Cd2PtZn (space group P4/mmm, No. 123), -1.2% biaxial strain in the (001) plane | PBEsol | lattice constant a: 3.444 Å | lattice constant c: 5.744 Å | density: 11.83 g/cm³ | mean distance to the nearest neighbour: 2.825 Å | shortest distance from Pt to its first shell of neighbours: 2.822 Å | longest distance from Pt to its first shell of neighbours: 2.872 Å